crystal & space group & case & functional & remark & result \\
\hline
Sb2Te5 & - & neutral Te vacancy (3-fold site) in a sheet, 35-atom cell & SOGGA & - & electron affinity 4.3 eV \\
La2Cu6P3 & P-62m & - & r2SCAN & - & formation energy -0.7 eV/atom \\
ilmenite NiTiO3 & R-3 & Nb_Ti, substituted fraction x = 1/8 & r2SCAN & not the ground state & net spin moment of the cell 15 μB; largest spin moment on one atom 1.637 μB \\
ordered Ba0.25Ca0.75Al2 & Cm & Zn_Al (site 2 of 4), substituted fraction x = 1/24 & r2SCAN & - & substitution energy 0.2 eV \\
ordered BaMg1.5Zn0.5 & R-3m & In_Mg, substituted fraction x = 1/12 & vdW-DF2 & doubtful: it includes the strain energy of another functional's geometry & substitution energy -0.6 eV \\
(10-10) Y2Ni3Cu surface & P63/mmc & 8.8 Å thick film & PBEsol & - & work function 3.2 eV \\
Ta3WC3 & R3m & - & PBEsol & - & density of states within about 0.2 eV of the Fermi level 0.451 states/eV per atom; shear modulus (Hill average) 160.5 GPa; Young's modulus (Hill average) 411.6 GPa; elastic constant C11 541.8 GPa; elastic constant C12 189.8 GPa; elastic constant C13 210.7 GPa \\
MnCdAl4O8 & F-43m & - & PBEsol & - & longitudinal speed of sound in a polycrystal 7.840 km/s; transverse speed of sound in a polycrystal 3.938 km/s; elastic Debye temperature 606.3 K \\
Ge3Si5 & I-42m & Al substituting for Ge (site 1 of 2), 1 in 24 & PBEsol & - & calculated widest gap near the Fermi level 0.323 eV; calculated gap between filled and empty levels 0.000 eV \\
BaAg2SnS3Se & P1 & Hg_Ag (site 2 of 2), substituted fraction x = 1/8 & r2SCAN & - & lattice constant a 6.455 Å; lattice constant b 6.494 Å; lattice constant c 6.564 Å; mean distance from the doped site to its 5 nearest neighbours 2.895 Å; change in volume per atom 0.387 % \\
LaHg2Tl & Fm-3m & neutral Tl vacancy, 32-atom cell, from the pure elements & LDA & doubtful: it includes the strain energy of another functional's geometry & formation energy 1.2 eV \\
Pb3Sn2STe4 & R3m & - & vdW-DF2 & - & mean electron effective mass 0.17 m_e \\
Ca2Cu4ZnGe3 & P-4m2 & Al_Zn, substituted fraction x = 1/4 & vdW-DF2 & - & density of states within about 0.4 eV of the Fermi level 0.398 states/eV per atom \\
SrH4N2 & Fddd & Sc substituting for Sr, 1 in 4 & LAK & doubtful & net spin moment of the cell 0.310 μB; largest spin moment on one atom 0.011 μB \\
(010) Nb2VSe4 surface & C2/m & 6.9 Å thick film & r2SCAN & not the ground state & mean distance to the nearest neighbour 2.501 Å; distance between the film's outermost nuclei 5.931 Å; shortest distance between two atoms 2.463 Å \\
(101) La3Zn2 surface & I4/mmm & 3.7 Å thick film & LDA & - & density of states within about 0.2 eV of the Fermi level 1.595 states/eV per atom \\
VP2O7 & P1 & neutral v_O (site 2 of 4), 40-atom simulation cell, with respect to the elemental phases & HSE06 & - & formation energy 4.1 eV \\
(001) VMo2 surface & I4/mmm & 13.8 Å thick film & HISS & - & density of states within about 0.2 eV of the Fermi level 0.824 states/eV per atom \\
HfTa2Ge2 & P4/mbm & - & AM05 & - & density of states within about 0.4 eV of the Fermi level 0.346 states/eV per atom \\
(001) TaNb2Ge6 surface & C222 & 20.2 Å thick film & BEEF-vdW & - & work function 4.5 eV \\
(100) BaSrMgAs2 surface & Cmc21 & 4.5 Å thick film & HSE06 & - & ionization energy 2.9 eV \\
Mg2Pb6Te5SSe2 & P1 & - & PBEsol & doubtful & mean electron effective mass 0.21 m_e \\
CoNi2 & - & (001) film, about 12 Å thick ({111} on the underlying cubic axes), with Cu for the outermost Ni & HSE06 & - & net magnetic moment 1.0 μB/atom \\
CsNa2H3 & Immm & Li_Na, substituted fraction x = 1/18 & HSE06 & - & calculated widest gap near the Fermi level 3.855 eV; calculated gap between filled and empty levels 3.855 eV \\
SrCaAg3 & Cmcm & (001) surface, 9.3 Å film & r2SCAN & - & surface energy 0.8 J/m2 \\
(10-10) Y3PdAl3Si2 surface & P-62m & 5.9 Å thick film & PBEsol & - & surface energy 1.4 J/m2 \\
CrRu2Zn & P4/mmm & - & MACE-MPA-0 (machine-learned potential) & - & elastic constant C44 128.9 GPa; Poisson's ratio (Hill average) 0.310 \\
Hf5Zn & Cmmm & - & r2SCAN & - & volume 21 Å³/atom \\
(11-20) InAl3N2As2 surface & P3m1 & 7.3 Å thick film & PBEsol & - & mean distance to the nearest neighbour 2.086 Å; distance between the film's outermost nuclei 6.663 Å; shortest distance between two atoms 1.801 Å \\
(110) V3GaC surface & Cmcm & 5.7 Å thick film & r2SCAN & - & mean distance to the nearest neighbour 2.042 Å; distance between the film's outermost nuclei 4.599 Å; shortest distance between two atoms 1.862 Å \\
(001) FePd3Au surface & C2/c & 6.7 Å thick film & r2SCAN & - & net magnetic moment 0.9 μB/atom \\
ordered Hf0.5Zr2.5C2 & C2/m & - & optB88-vdW & doubtful: it includes the strain energy of another functional's geometry & formation energy -0.9 eV/atom \\